Calculated properties

[mBJ] NbTaLi2O6 in Fm-3m, cubic, at 2.5 gigapascals (remark: doubtful): effective mass of electrons = 0.53 m₀